Simulation summary

## orthorhombic WCo5 (No. 65), +2.4% biaxial strain parallel to (001)
GGA-PBEsol results
lattice constant a: 3.612 Å
lattice constant b: 10.76 Å
lattice constant c: 3.438 Å
density: 11.89 g/cm³
mean distance to the nearest neighbour: 2.449 Å
shortest distance from Co to its first shell of neighbours: 2.427 Å

## trigonal CeAg3Sb2 (No. 164)
GGA-PBEsol results
lattice constant a: 4.603 Å
lattice constant c: 7.223 Å
density: 8.861 g/cm³
mean distance to the nearest neighbour: 2.855 Å

## cubic KGa6 (No. 221)
r²SCAN results
lattice constant a: 5.982 Å
density: 3.549 g/cm³
mean distance to the nearest neighbour: 2.635 Å

## trigonal HfZrVS6 (No. 156)
rev-vdW-DF2 results
lattice constant a: 3.526 Å
lattice constant c: 17.13 Å
density: 4.619 g/cm³
mean distance to the nearest neighbour: 2.496 Å
longest distance from S to its first shell of neighbours: 2.541 Å

## AlGa3Te3Se (Cm), -0.5% biaxial strain in the (001) plane
HSE06+D3 results
lattice constant a: 6.879 Å
lattice constant b: 3.976 Å
lattice constant c: 17.15 Å
density: 4.941 g/cm³
mean distance to the nearest neighbour: 2.535 Å
shortest distance from Ga to its first shell of neighbours: 2.442 Å

## Al2Ga2S5Se (C2), +0.75% biaxial strain in the (001) plane
HSE results
lattice constant a: 10.77 Å
lattice constant b: 6.159 Å
lattice constant c: 6.663 Å
density: 3.925 g/cm³
mean distance to the nearest neighbour: 2.397 Å
shortest distance from Se to its first shell of neighbours: 2.522 Å

## monoclinic PdNi4 (No. 12)
r²SCAN results
lattice constant a: 8.375 Å
lattice constant b: 2.576 Å
lattice constant c: 6.203 Å
density: 9.811 g/cm³
mean distance to the nearest neighbour: 2.453 Å
β of the conventional cell: 120.3 °

## Nb3TeI7 (P3m1)
r²SCAN+D3(BJ) results
lattice constant a: 7.667 Å
lattice constant c: 6.947 Å
density: 6.079 g/cm³
mean distance to the nearest neighbour: 2.808 Å

## tetragonal Ca2Au4GaGe3 (No. 115), [001] axis strained uniaxially by -0.5%
r²SCAN results
lattice constant a: 4.330 Å
lattice constant c: 10.86 Å
density: 9.431 g/cm³
mean distance to the nearest neighbour: 2.696 Å
shortest distance from Ca to its first shell of neighbours: 3.275 Å
longest distance from Ca to its first shell of neighbours: 3.538 Å

## rhombohedral In7P2As3Sb2 (No. 160)
r²SCAN results
lattice constant a: 4.368 Å
lattice constant c: 75.11 Å
density: 5.356 g/cm³
mean distance to the nearest neighbour: 2.636 Å
shortest distance from Sb to its first shell of neighbours: 2.754 Å
longest distance from Sb to its first shell of neighbours: 2.833 Å

## trigonal Mg2Ga2S5 (No. 164), +1% biaxial strain parallel to (0001)
HSE06+D3 results
lattice constant a: 3.724 Å
lattice constant c: 15.24 Å
density: 3.160 g/cm³
mean distance to the nearest neighbour: 2.344 Å
shortest distance from Mg to its first shell of neighbours: 2.521 Å
longest distance from Mg to its first shell of neighbours: 2.619 Å

## monoclinic CaSeO3 (calcium selenite) (No. 14)
r²SCAN results
lattice constant a: 6.401 Å
lattice constant b: 6.809 Å
lattice constant c: 8.191 Å
density: 3.898 g/cm³
mean distance to the nearest neighbour: 1.840 Å
β of the conventional cell: 127.1 °